compound	system	method	remark	areal density of contacts from the film's N to the electrode's Mo [per nm²]	shortest length of contacts from the film's N to the electrode's Mo [Å]	mean length of contacts from the film's N to the electrode's Mo [Å]	areal density of contacts from the film's Al to the electrode's Mo [per nm²]	shortest length of contacts from the film's Al to the electrode's Mo [Å]	mean length of contacts from the film's Al to the electrode's Mo [Å]
wurtzite Al<sub>0.67</sub>Sc<sub>0.33</sub>N(0001) film sandwiched between two Mo(110) electrodes under short-circuit boundary conditions	8 cation planes thick, ordered alloy with zigzag chains of the rarer cation, at +2% biaxial strain, bcc Mo strained to fit the film, abrupt single-domain model, at the interface that the polarization points away from	r2SCAN+rVV10	not checked against measurements; the electrode is strained by up to 5.7%	18.5	2.07	2.34	13.9	2.63	2.92